Simulation summary

| Crystal | Symmetry | Case | Theory | Remark | Result |
|---|---|---|---|---|---|
| amorphous In-Ga-Zn oxide (In:Ga:Zn = 10:1:1) | - | O atom (bonded to 2 In and 1 Zn at 1.99 to 2.05 Å), defect-free, quenched sample 2 | r2SCAN | such values missed their lab check; a learned potential made the glass | ¹⁷O quadrupolar coupling constant C_Q 4.60 MHz; EFG asymmetry parameter η 0.61 |
| Si-I | - | vanadium interstitial | r2SCAN | this charge state isn't settled | dNN(V–Si) at q = 0 2.36 Å |
| interstitial H near the interface of amorphous Al2O3 on amorphous SiO2 | - | 2.1 Å into the amorphous Al2O3 from interface 1, bonded to 1 O at charge +1, bonded to 2 Al at charge -1 | TASK | one site in one model; its depth differs with its charge; the same calculation in HSE06 missed its lab check | effective correlation energy U_eff at charge state 0 -3.21 eV |
| intermediate in the aqueous cleavage of the Si-H bond of Si(SiH3)(PH2)(OH)-H (a cluster model of silicon with phosphorus) by HF | - | 3 further explicit waters, etchant at 1 mol/L, associative path; at this point: adduct | ωB97M-V/SMD//B3LYP-D4 | - | Si-H Wiberg bond order (bond to the leaving group) 0.77; intrinsic atomic orbital (IAO) charge on the Si center 0.95 e; q_IAO(leaving H) -0.29 e; Wiberg bond index (WBI) for the new Si-F bond 0.36 |
| hydrogen interstitial in an tungsten(110)/amorphous HfO2/tungsten(110) stack | - | separation of 1.6 Å from the electrode's top atomic plane facing interface 1, areal concentration 8.8×10¹³ cm⁻² | LAK | one site in one model | defect-to-electrode electron transfer (Bader charge analysis) -0.41; QTAIM atomic charge of H -0.50 e |
| IrF6 + CH3 → IrF5 + CH3F (abstraction, gas phase) | - | - | ωB97M-V on a saddle from the learned potential OrbMol-v2 | not checked against measurements; DFT didn't confirm this saddle; strong spin-orbit coupling is left out | transition-state electronic energy relative to the separated reactants (triplet path) -18.4 kJ/mol |
| hydroxylated anatase TiO2 (001) facet with 4.7 singly coordinated OH groups per nm² | - | surface O atom (bonded to Ti, and to Hf of the adsorbate; accepting an H bond from O; 0.2 Å above the adsorbate-free surface's top heavy atom) beside reacted HfCp(NMe2)3 (turned into C11H24HfN3 (with H from the slab, on O)), at a coverage of 0.78/nm² | r²SCAN on r²SCAN+rVV10 geometries | the real surface's full reconstruction is left out; other products may be lower | O Bader charge (ground state) -1.15 e; q_Bader(O) with the core hole (hole charge included) -0.73 e |
| Mo substituting for one Al atom at a depth of 2.3 Å in Al-terminated θ-CuAl2(001) | - | - | r²SCAN+rVV10 on rescaled rev-vdW-DF2 geometries | the same calculation in rev-vdW-DF2 missed its lab check on pure metals | E_f(Mo_Al) with respect to solid Mo and Al 0.84 eV; seg. energy (ref. like site at depth 4.7 Å, negative favors this site) 0.20 eV |
| one Pt atom on free-standing monolayer 1H-MoS2 with a 21.8° tilt boundary of pentagons and heptagons, with Mo-Mo bonds | - | - | HSE06+rVV10 on r²SCAN+rVV10 geometries | the same calculation in r2SCAN+rVV10 missed its lab check | E_bind at the most favourable binding site, free-atom reference, positive when bound 5.28 eV; saddle-point energy for passing through, measured from the free-atom limit -3.91 eV; energy change from an adatom on the pristine sheet to the most stable site -2.39 eV; saddle-point energy for permeation through the sheet, relative to an adatom on the pristine sheet -1.03 eV |
| tetragonal Ni2ScSi2 | I4/mmm, tetragonal | - | r2SCAN | not checked against measurements | G/A (ballistic) across (001) 0.980 ×10¹⁵ S/m²; G/A (ballistic) across (100) 0.729 ×10¹⁵ S/m²; G/A (ballistic) across (110) 0.688 ×10¹⁵ S/m²; G/A (ballistic) across (101) 0.777 ×10¹⁵ S/m²; G/A (ballistic) across (111) 0.718 ×10¹⁵ S/m²; ⟨G/A⟩ in the ballistic limit, averaged over all plane normals 0.821 ×10¹⁵ S/m² |
| clean Cu(111) compared with amorphous HfO2 with an OH density of 6.7 nm⁻² | - | initial uptake of HfCl4 after the inhibitor (dimethylamino)trimethylsilane (100 Pa; a full layer wherever it stays), precursor pressure of 10 Pa | transition-state theory on rev-vdW-DF2//r²SCAN+rVV10 (no better than guessing on published processes) | this method missed its lab check on sticking probabilities; first steps on ideal surfaces, not a film's selectivity; one patch of a glass that a learned potential made; the limits are for a further step that takes 1 s or no time; this approach missed its lab check on selectivity; uptake on HfO2 may be too high | lower estimate of log10 of the relative uptake rate, Cu(111) vs. HfO2, at T = 150 °C -7.7; lower estimate of log10 of the relative uptake rate, Cu(111) vs. HfO2, at T = 250 °C -8.3; upper limit of the log10 uptake-rate ratio Cu(111)/HfO2 at 150 °C 6.7; upper limit of the log10 uptake-rate ratio Cu(111)/HfO2 at 250 °C 6.5 |
| Ru2Al3 | I4/mmm | (101) top surface, current along [010], single crystal with fully diffuse surfaces | r²SCAN + a Boltzmann size-effect model | not checked against measurements; its bulk resistivity comes from a calculation that missed its lab check | resistivity of a 5 nm wide square wire at 295 K 20.6 μΩ·cm; resistivity of a 10 nm wide square wire at 295 K 13.6 μΩ·cm; resistivity of a 20 nm wide square wire at 295 K 9.91 μΩ·cm |
| zincite (ZnO) | - | rhodium on the zinc site | HSE06 | - | dNN(Rh–O) at q = +2 1.91 Å; Δr(Rh) from the lattice site, q = +2 0.33 Å; dNN(Rh–O) at q = +1 1.95 Å; Δr(Rh) from the lattice site, q = +1 0.25 Å; dNN(Rh–O) at q = 0 2.11 Å; Δr(Rh) from the lattice site, q = 0 0.01 Å |
| the aqueous cleavage of the Ge-Ge bond of GeH(GeH3)(SiH3)-GeH3 (a cluster model of SiGe) by water | - | 3 further explicit waters, in pure water, direct path with no adduct | ωB97M-V/C-PCM//B3LYP-D4 | this method missed its lab check; in ωB97M-V/SMD it lies below a neighboring minimum, so is no barrier from that side | G_rel of transition state 2 (H transfer and Ge–O bond rupture, 25 °C, zero at the isolated reactants) 166.1 kJ mol⁻¹ |
| a-SiO2 with a surface OH coverage of 4.1 per nm² | - | reaction O-H* + MoO2Cl2 → O-MoO2Cl* + HCl at a full inhibitor layer of butyltrihydroxysilane (bound by Si(nBu)(OH)3 + H* → SiC4H11O2* + H2O; 2.8 per nm²), slab cell with a surface area of 1.45 nm² | rev-vdW-DF2//r²SCAN+rVV10 | not checked against measurements; one patch of a glass that a learned potential made; the separated products may be too high; the slab has a lower form | ΔEr for non-interacting reactants going to non-interacting products 0.47 eV |
| rhombohedral Al2O3 | R-3c, rhombohedral | corundum-type, under pure shear stress along [0-111] on (01-12) | r2SCAN | - | volumetric strain at a shear strain of 1.4% 0.0 %; volumetric strain at a shear strain of 3.5% 0.1 %; volumetric strain at a shear strain of 7% 0.3 %; volumetric strain at a shear strain of 10.5% 0.5 %; volumetric strain at a shear strain of 14% 1.0 %; volumetric strain at a shear strain of 17.5% 2.0 % |
| amorphous InGaZnO4 capped with amorphous SiO2 | - | O atom (bonded to 1 Ga at 1.83 Å and 3 Zn at 2.02 to 2.27 Å; 6.9 Å into the amorphous InGaZnO4 from the interface) in a stack | PBEsol ΔSCF on HSE06 geometries | atoms' shifts narrowly missed their lab check; one small model of the interface | ΔEB(O 1s) referenced to the average line position inside the a-InGaZnO4 layer 0.17 eV; initial-state component of the oxygen 1s chemical shift from the mean peak position inside the amorphous InGaZnO4 0.15 eV; final-state (relaxation) component of the O 1s chemical shift referenced to the mean peak position inside the amorphous InGaZnO4 0.02 eV |
| amorphous InGaZnO4 | - | Zn atom (bonded to 4 O; 2.34 Å from the defect) at interstitial H (charge +1; as a hydroxyl; nearest metals Zn at 2.3 Å, In at 2.5 Å, Zn at 2.6 Å, Ga at 2.6 Å and Zn at 2.8 Å) | LAK on r²SCAN geometries | such values missed their lab check; a learned potential made the glass | ⁶⁷Zn quadrupolar coupling constant C_Q 31.0 MHz |
| an isolated pair of neutral H and Mn atoms | - | lowest electronic state found, spin-unrestricted | scalar-relativistic r²SCAN | - | total spin squared ⟨S²⟩ at an interatomic distance of 0.05 Å 6.02; total spin squared ⟨S²⟩ at an interatomic distance of 0.07 Å 6.02; total spin squared ⟨S²⟩ at an interatomic distance of 0.1 Å 6.02; total spin squared ⟨S²⟩ at an interatomic distance of 0.125 Å 6.02; total spin squared ⟨S²⟩ at an interatomic distance of 0.15 Å 6.02; total spin squared ⟨S²⟩ at an interatomic distance of 0.2 Å 6.02 |
| scission of surface-bound Pt(CH2CHCH2)(CH2CCH2) into surface-bound Pt(CH2CHCH2) and CH2CCH2 on Pt(111) | - | - | harmonic transition-state theory on optB88-vdW//rev-vdW-DF2 | the same calculation in rev-vdW-DF2 missed its lab check on barriers; the saddle has no imaginary mode on a rigid slab | log10(kf/s⁻¹) at 200 °C 9.0; log10(kf/s⁻¹) at 300 °C 9.6; log10(kf/s⁻¹) at 400 °C 10.1; log10 kb (s⁻¹ per site, unit coverages) at 300 °C 9.4 |
| Cu(111) (clean surface) | - | reaction [C6H6N]* + Hf(OtBu)4 → OtBu* + [C6H6N]Hf(OtBu)3 (Hf(OtBu)4 = tetrakis(tert-butoxo)hafnium) at a full inhibitor layer of aniline (bound by aniline → C6H6N* + ½ H2; 5.4 per nm²), less one molecule per cell,, supercell area 1.48 nm², p_gas = 10 Pa | transition-state theory on r²SCAN+rVV10 | not checked against measurements; a higher saddle may lie on the way; a surface atom is drawn up, over an unknown barrier; an inhibitor lifts off the surface, over an unknown barrier; an unconfirmed saddle; with estimated vibrations | base-10 logarithm of the Arrhenius A factor for reaction from the adsorbed precursor state in s⁻¹ at 250 °C 12.7; log10 k_fwd (k_fwd in s⁻¹, adsorbed reactant) at 250 °C -16.5 |
| thermal ALD of Mo on Mo(321) from MoCl4, then SiH4 | - | doses: 10 Pa for 2 s then 100 Pa for 10 s, with 5 s purges | a mean-field microkinetic model on optB88-vdW//rev-vdW-DF2 (worse than guessing on published processes) | this model missed its lab check; every site acts as a step edge in the model; some by-products' volatility is assumed; self-limited growth, with solid Mo3Si favoured | net Mo growth per cycle at 200 °C 7.4 atoms/nm² |
| La- and Nb-codoped o-ZrO2 (Pca2₁), La at 6.25% and Nb at 6.25% of the cation sublattice | - | zero stress, single Zr28La2Nb2O64 SQS, single domain, axis 1 ∥ long axis, axis 3 ∥ P (fluorite reference) | HSE06 | not checked against measurements | piezo coefficient d33 -2.2 pm/V; piezo coefficient d31 -7.7 pm/V; piezo coefficient d32 -2.0 pm/V; piezo coefficient d15 -5.6 pm/V; piezo coefficient d24 8.6 pm/V; effective thin-film piezoelectric constant d33,f, clamped in plane, along c -4.61 pm/V |
| the reactant complex of the gas-phase reaction Si(OCH3)3(CH2CH2CH3) + SiH(OSiH3)3 → SiH(OCH3)2(CH2CH2CH3) + Si(OCH3)(OSiH3)3 | - | singlet; second reactant: a molecular model of a hydride; surface modeled: silica | ωB97X-D3(BJ) | - | ΔS with respect to the free reactants at 298 K and 1 bar -204.8 J/(mol K); Σq_Hirshfeld (atoms of reactant 1) 0.13 e |